Computed values

- hexagonal Mo9Se11 (space group P63/m), dilute Sn impurity: r²SCAN (remark: it replaces Se; with a chemical potential of -1.12 eV for the replaced atom) heat of solution from its element 0.57 eV
- monoclinic Ti3Se4 (space group C2/m), dilute Pt impurity: r²SCAN (remark: it replaces Se; with a chemical potential of -1.81 eV for the replaced atom) heat of solution from its element 0.08 eV
- hexagonal WCo3 (space group P-6m2), dilute Si impurity: r²SCAN (remark: it replaces W; Another defect let the crystal relax to a form that is 4 meV per atom lower, so the crystal may be unstable, though in a metal so small a gain may come from the sampling of k-points; with a chemical potential of 0.0 eV for the replaced atom) heat of solution from its element -2.62 eV
- cubic YMgCu4 (space group F-43m), dilute Sn impurity: r²SCAN (remark: it replaces Mg; with a chemical potential of -0.33 eV for the replaced atom) heat of solution from its element -0.73 eV
- hexagonal BaAu2 (space group P6/mmm), dilute Si impurity: r²SCAN (remark: it replaces Au; with a chemical potential of -0.87 eV for the replaced atom) heat of solution from its element 0.01 eV
- hexagonal TiB2, dilute Cu impurity: r²SCAN (remark: it replaces Ti; with a chemical potential of -3.35 eV for the replaced atom) heat of solution from its element 1.92 eV
- rock-salt NbC (space group Fm-3m), dilute Sn solute: r²SCAN (remark: it replaces Nb; with a chemical potential of -1.29 eV for the replaced atom) heat of solution from its element 3.97 eV
- dhcp La (space group P63/mmc), dilute Ge impurity: r²SCAN (remark: it replaces La) heat of solution from its element -1.40 eV, heat of solution at saturation 0.92 eV, change of volume -43.2 Å³ per solute atom
- orthorhombic ScTi2N3 (space group Immm), dilute Sn impurity: r²SCAN (remark: it replaces Ti; with a chemical potential of -2.86 eV for the replaced atom) heat of solution from its element 3.39 eV
- α-SnO (space group P4/nmm), dilute point defect F_{O}: r²SCAN+rVV10 (remark: with a chemical potential of -2.93 eV for the replaced atom) heat of solution from its element -2.92 eV
- delta-AuSn (space group P63/mmc), dilute La impurity: r²SCAN (remark: it replaces Sn; with a chemical potential of -0.26 eV for the replaced atom) heat of solution from its element -1.76 eV
- Sc2Co21B6 (space group Fm-3m), dilute Cu solute: r²SCAN (remark: it replaces Co; with a chemical potential of 0.0 eV for the replaced atom) heat of solution from its element 0.20 eV
- orthorhombic MnCoP (space group Pnma), dilute Al impurity: r²SCAN (remark: it replaces P; with a chemical potential of -1.55 eV for the replaced atom) heat of solution from its element 0.10 eV
- hexagonal ScNiSn (space group P-62m), dilute Mn impurity: r²SCAN (remark: it replaces Sc; with a chemical potential of -1.41 eV for the replaced atom) heat of solution from its element 0.36 eV
- Ta3B2 (space group P4/mbm), dilute Ag solute: r²SCAN (remark: it replaces Ta; with a chemical potential of -0.17 eV for the replaced atom) heat of solution from its element 2.31 eV
- tetragonal BaAg2Sn2 (space group I4/mmm), dilute Ca impurity: r²SCAN (remark: it replaces Ba; with a chemical potential of -2.04 eV for the replaced atom) heat of solution from its element -1.25 eV